DFT-r2SCAN predicts that rhombohedral RuZnMg2O6 (R3, No. 146) has a rms displacement at 298 K (O, c) of 0.083 Å and a rms displacement at 298 K (O, perpendicular to c) of 0.079 Å.